First-principles data

GaSb (F-43m), in tension along [100], other stresses relaxed / r2SCAN / shortest Ga-Sb distance (among the unstrained crystal's neighbours, at the highest stress) 2.84 Å / longest Ga-Sb distance (among the unstrained crystal's neighbours, at the highest stress) 2.84 Å